CsHF (space group #139) by r2SCAN+rVV10 → electron DOS effective mass 1.3 m_0, effective DOS N$_c$ (T = 300 K) 3.7e+19 cm^-3, ΔE to next CB 0.37 eV, effective mass (holes) 2.5 m_0, DOS effective mass m*$_{DOS}$ (holes) 9.5 m_0, effective density of states for holes at T = 300 K 7.4e+20 cm^-3
NaLi$_2$TiCl$_6$ (space group #1) by r2SCAN+U → electron DOS effective mass 7.5 m_0, effective DOS N$_c$ (T = 300 K) 5.1e+20 cm^-3, energy separation to the next conduction band of the same spin 0.01 eV, E$_{CBM}$(opposite spin) − E$_{CBM}$ 0.65 eV, effective mass (holes) 7.6 m_0, DOS effective mass m*$_{DOS}$ (holes) 4.7 m_0
Sr$_2$MnSbO$_6$ (space group #87) by r2SCAN+U → electron DOS effective mass 1.1 m_0, effective DOS N$_c$ (T = 300 K) 3.1e+19 cm^-3, energy separation to the next conduction band of the same spin 4.60 eV, E$_{CBM}$(opposite spin) − E$_{CBM}$ 1.35 eV, effective mass (holes) 0.87 m_0, DOS effective mass m*$_{DOS}$ (holes) 0.67 m_0
ordered BaSe$_{0.2}$S$_{0.8}$ (space group #71) by r2SCAN+rVV10 → electron DOS effective mass 1.0 m_0, effective DOS N$_c$ (T = 300 K) 2.7e+19 cm^-3, ΔE to next CB 0.04 eV, effective mass (holes) 0.93 m_0, DOS effective mass m*$_{DOS}$ (holes) 2.7 m_0, effective density of states for holes at T = 300 K 1.1e+20 cm^-3